DFT results

Task: estimate the rev-vdW-DF2 result for RuO(tmm) adsorbed on Ru(10-15) (tmm: trimethylenemethane).
Answer: shortest bond from adsorbate Ru to surface Ru 2.51 Å, shortest bond from adsorbate C to surface Ru 2.12 Å, shortest bond from adsorbate O to surface Ru 2.06 Å, longest C-C bond length within the adsorbate 1.47 Å, Ru-C bond length within the adsorbate 2.25 Å and Ru-O bond length within the adsorbate 2.01 Å